Within optB86b-vdW, Al2SiSe (space group R-3m) (remark: doubtful: it includes the strain energy of another functional's geometry) is found to have a heat of formation of -0.18 eV per atom.
Pt₃Ag₂Cu₂ intermetallic (space group #12) was studied in r2SCAN meta-GGA, where its compression modulus equals 179 GPa.
Within r2SCAN+rVV10, ditungsten nitride (W₂N) (space group #162) is found to have a volume of 12.2 Å^3/atom.
titanium aluminum carbide (Ti₂Al₂C₃) (space group #12) was studied in r2SCAN meta-GGA, where its electronic density of states near the Fermi level (within about 0.2 eV) equals 0.344 states/eV per atom.
Nb₆FePd intermetallic (space group #200) was studied in PET-OMat-S (machine-learned potential), where its lowest optical phonon frequency at Γ (imaginary shown as negative) equals 113.6 1/cm.
Within MACE-MPA-0 (machine-learned potential), LuSc₅Se₄P₄ (space group #2) is found to have a volume of 22.8 Å^3/atom.
Within GW (G0W0@PBE), GaScO3 (space group R3m) is found to have a computed energy band gap of 3.41 eV.
ZrICl (space group #1) (ordered Cm structure) was studied in r2SCAN+D3(BJ), where its total-energy difference E − E(ordered C2/m) equals 37.91 meV/atom.